First-principles data

formula, symmetry, functional, V/N [Å³/atom]
Co3Mn5O12, R3, r²SCAN+U, 10